Calculated properties

r2SCAN ΔSCF on r2SCAN+rVV10 geometries run on bare GaAs(110), surface As atom (bonded to 3 Ga, and to Ti of the adsorbate; 0.3 Å below the adsorbate-free surface's top heavy atom) beside the adsorbed product of the step TiCl4 → TiCl3* + Cl*, coverage 0.74 per nm² (remark: its lab check passed, but had no case like this; the product may have lower forms) finished: As 3d5/2 core-level shift with respect to the substrate line = 0.25 eV, As 3d5/2 CLS in the initial-state approximation, relative to the substrate peak = 0.13 eV, final-state component of the As 3d5/2 CLS (referenced to the substrate line) = 0.12 eV